Calculated properties

[RPBE//rev-vdW-DF2] reaction 3 Ir(acac)(CO)2(g) + 10 SiH3Cl(g) → Ir3Si5(s) + 3 CH3C(O)CHCCH2(g) + 5 SiCl2(g) + 3/2 CO2(g) + 9/2 CO(g) + 15 H2(g) + 3/2 H2O(g), acac: acetylacetonate (remark: this method missed its lab check, putting depositions too far uphill): electronic energy of reaction = 9.00 eV, Gibbs free energy of reaction at 200 °C and 1 bar partial pressure of each gas = -3.33 eV, Gibbs free energy of reaction at 300 °C and 1 bar partial pressure of each gas = -5.61 eV, Gibbs free energy of reaction at 400 °C and 1 bar partial pressure of each gas = -7.91 eV
[DFT-r2SCAN] β-Si3N4 (space group P6_3/m, #176), interstitial beryllium (Be_{i}) diffusion, path: the lowest for long-range travel along one line, charge +2 (remark: not checked against measurements): E_mig = 0.32 eV
[transition-state theory on rev-vdW-DF2//r2SCAN+rVV10] bare Mo(110), reaction Ru(tmm)(CO)3 → C7H5O3Ru* + H* (by C-H scission; Ru(tmm)(CO)3 = tricarbonyl(trimethylenemethane)ruthenium) at a full inhibitor layer of aniline (bound by aniline → C6H6N* + ½ H2; 2.6 per nm²), 1.54 nm² cell, gas at 10 Pa (remark: not checked against measurements; the inhibitors move aside, over an unknown barrier; with estimated vibrations): log k (base 10, k in s⁻¹) for the surface reaction from the adsorbed state at 250 °C = -11.5
[HSE06 on r2SCAN geometries] amorphous oxide with a metal composition of In:Ga:Zn = 5:1:6, O atom (bonded to 1 In and 3 Zn at 1.91 to 2.29 Å), defect-free, quenched sample 2 (remark: such values missed their lab check; a learned potential made the glass): electric quadrupole coupling constant C_Q of the O-17 nucleus = 3.71 MHz
[a collision-limit estimate on ωB97M(2)//PBE0-D3(BJ) with Lindemann falloff] gas-phase reaction CH3NCO → CH3 + NCO (remark: not checked against measurements): decadic logarithm of the maximum rate coefficient in s⁻¹ at 300 °C in 100 Pa of N2 = -18.1
[r2SCAN ΔSCF on r2SCAN+rVV10 geometries] dehydrated a-SiO2 (strained, exposed Si sites, 1.4 free OH nm⁻²), N atom (in C6H16HfN2; bonded to 2 C and Hf) of reacted Hf(NEtMe)4 (split into C6H16HfN2 (on O and Si) and 2 × C3H8N (on Si)), coverage 0.69 per nm² (remark: not checked against measurements; one small patch, and a learned potential made the glass; the surface is metastable, as it has a lower form; other products may be lower): N 1s CLS (reference: N bound to 2 C and 1 Hf in gas-phase TEMAHf) = 0.47 eV, initial-state contribution to the N 1s core-level shift relative to N bonded to 2 C and Hf in gas-phase Hf(NEtMe)4 = 0.96 eV, screening contribution to the N 1s binding energy shift with respect to N bound to 2 C and Hf in gaseous TEMAH = -0.49 eV
[rev-vdW-DF2] pristine Cu2O(111), ordered monolayer of the phosphonic acid C10H6F17O3P (R-PO(OH)2 → RPO3H* + H*, R = 1H,1H,2H,2H-perfluorodecyl, H* on a surface anion), 3.23 molecules per nm², 1 per cell (remark: this kind of calculation missed its lab check; such changes were mostly too negative; a non-stoichiometric surface may be more stable; includes a rearrangement of the surface): work function shift relative to the uncoated surface, from the vacuum potential step in the absence of band bending = 0.26 eV
[ωB97X-D3(BJ)] gaseous B(SiMe3)Cl2, name: dichloro(trimethylsilyl)borane: zero-point energy E_ZP = 3.225 eV
[r2SCAN on r2SCAN+rVV10 geometries] pristine Cu(111), C atom (bonded to H and 2 N; C-N 1.33 to 1.35 Å) of intact adsorbed 1,2,4-triazole, coverage 1.14 per nm²: Bader atomic charge q(C) in the electronic ground state = 1.06 e, Bader charge on core-ionised C, counting the hole's positive charge = -0.26 e, core-hole-induced increase in the adsorbate's Bader electron count (overestimates CT) = 0.70
[rev-vdW-DF2] CH3CH2CH adsorbed on Si/Ti-terminated C54-TiSi2(131) (axes a < b < c): nearest-neighbour C_ads–Si_surf distance = 1.88 Å, nearest-neighbour C_ads–Ti_surf distance = 2.23 Å, nearest-neighbour H_ads–Ti_surf distance = 2.01 Å, longest carbon-hydrogen bond length in the adsorbate = 1.15 Å, maximum C-C bond length within the adsorbate = 1.53 Å
[DFT-r2SCAN] amorphous oxide with a metal composition of In:Ga:Zn = 2:1:1, O atom (bonded to 3 In; 3.05 Å from the defect) at interstitial H (charge +1; as a hydroxyl; nearest metals Ga at 2.5 Å, In at 2.6 Å, In at 2.6 Å, Zn at 2.8 Å and In at 2.9 Å) (remark: not checked against measurements; a learned potential made the glass; without the cell's charged background, about 0.2 eV higher per unit of positive charge; with the core hole its sign may differ): initial-state oxygen 1s core-electron binding energy minus its mean value in the film without defects = -0.01 eV, initial-state O 1s core-level binding energy shift relative to the same atom in the defect-free structure = -0.09 eV
[B3LYP-D4/C-PCM] second transition state in the aqueous cleavage of the Si-O bond of Si(OSiH3)2(NH2)-OSiH3 (a cluster model of silicon oxynitride) by HF, 3 further explicit waters, etchant at 1 mol/L, associative path; at this point: Si-O forms: Si(central)–O(leaving) bond length = 1.702 Å, imaginary frequency magnitude = 44 cm⁻¹, length of the partially formed Si-O bond = 2.784 Å, entering group–reaction centre–leaving group angle = 77 °